Simulation summary

[r2SCAN] orthorhombic As₂Ga₄PSb (space group No. 38), neutral missing Sb atom, supercell size: 32 atoms (remark: doubtful: the result may have an error that comes from the set-up or the analysis): maximum local spin moment = 0.097 μB
[rev-vdW-DF2] Au₃Hf₂, film, in (110) orientation,, thickness ~7 Å, Hg replacing the outermost Au atoms: calculated bandgap energy = 0.0 eV
[r2SCAN] tetragonal GaSc₃Zn₂ (space group No. 123), neutral antisite Sc on the Zn sublattice, relative to the pure elements, supercell of 24 atoms: energy of formation = 1.9 eV
[r2SCAN] Ti4Cu3Al (space group P4mm), neutral Ti vacancy (site 3 of 4), 32-atom cell, from the pure elements: energy of formation = 2.9 eV
[r2SCAN] rhombohedral SbSc₂Se (space group No. 166), Mo replacing Sc, 1 of 14 replaced: unit cell dimension a = 3.988 angstrom, lattice parameter c = 19.63 angstrom, mean dopant–neighbour distance over the 6 closest atoms = 2.791 angstrom, volumetric strain based on volume per atom = -1.385 %
[r2SCAN] NbRhPtCu (space group I-4m2), (100) surface, 7.8 Å film: electron work function = 4.6 eV
[HSE06+BSE] monoclinic Al₈GaN₁₀Sc (space group No. 12): lowest direct exciton binding energy = 0.361 eV, lowest bright exciton energy = 4.432 eV, n at 589 nm including e–h interaction = 2.300
[PBEsol] chalcopyrite copper gallium diselenide, Ti replacing Cu, 1 of 8 replaced (remark: doubtful: the moment doesn't fit the electron count, so bands are partly filled on this k-mesh): net spin magnetisation per cell = 2.19 μB, maximum local spin moment = 1.287 μB
[HISS] (0 1 0) orthorhombic Cs₂LiSb surface (space group No. 63), 17.5 Å thick: calculated lowest direct bandgap = 0.834 eV
[HSE06] YRh2Sn (space group P4/mmm), neutral Rh-on-Y antisite, 32-atom cell, from the pure elements (remark: doubtful: it includes the strain energy of another functional's geometry): energy of formation = 2.8 eV
[HSE06] rhombohedral La₂Rh₃Zn (space group No. 166), In replacing Zn, 1 of 4 replaced: substitution energy = -0.1 eV
[HSE06] (1 1 0) tetragonal AuHfIn surface (space group No. 139), 4.8 Å thick (remark: doubtful: it includes the strain energy of another functional's geometry): surface formation energy = 1.2 J m-2
[SCAN+rVV10] TaMo3S7Se (space group P3m1), neutral Se-on-S antisite (site 3 of 7), 48-atom cell, from the pure elements (remark: doubtful: it includes the strain energy of another functional's geometry): energy of formation = 0.7 eV
[HSE06] tetragonal AlGa₂Ni₄Pd (space group No. 123): density of states N(E) averaged over approximately E_F ± 0.4 eV = 0.276 states/eV per atom
[vdW-DF2] (0 1 0) monoclinic Ba₂CI₂N₂ surface (space group No. 12), 4.7 Å thick: electron affinity = 2.8 eV
[rVV10] monoclinic AsClSe (space group No. 12) (remark: without LO-TO splitting): top zone-centre optical mode = 254 1/cm
[LDA] tetragonal Al₂CuNi₃ (space group No. 123): density of states N(E) averaged over approximately E_F ± 0.2 eV = 0.488 states/eV per atom
[r²SCAN+rVV10] MgCuP (space group P-62m): cell volume per atom = 14 Å^3/atom
[r2SCAN] monoclinic CaCoGa₄ (space group No. 11): density of states N(E) averaged over approximately E_F ± 0.4 eV = 0.497 states/eV per atom
[PBEsol] (1 1 0) tetragonal Ir₄NiY₅ surface (space group No. 123), 4.7 Å thick (remark: doubtful): density of states N(E) averaged over approximately E_F ± 0.2 eV = 0.554 states/eV per atom
[HSE06] B-Nb2O5 (space group C2/c), Pt substituting for Nb, 1 in 8: unit cell dimension a = 12.73 angstrom, b = 4.894 angstrom, lattice parameter c = 5.529 angstrom, mean dopant–neighbour distance over the 6 closest atoms = 1.977 angstrom, volumetric strain based on volume per atom = -0.833 %
[r2SCAN] Ta4Rh5In (space group P4/mmm), (110) surface, 6.1 Å film: nearest-neighbor distance averaged over all atoms = 2.642 angstrom, vertical distance between the film's topmost and bottommost nuclei = 5.081 angstrom, minimum nearest-neighbour distance = 2.531 angstrom
[r2SCAN] cubic VF₃ (vanadium(III) fluoride) (space group No. 221), neutral Cu at an interstitial site, supercell size: 32 atoms: density of states N(E) averaged over approximately E_F ± 0.4 eV = 0.585 states/eV per atom, electron spin polarization in an energy window around E_F = 98.71 %, net spin magnetisation per cell = 17 μB, maximum local spin moment = 1.740 μB
[PET-OMat-S (machine-learned potential)] monoclinic Al₄C₅Zr₂ (space group No. 12), Sc replacing Zr, 1 of 6 replaced: substitution energy = 0.6 eV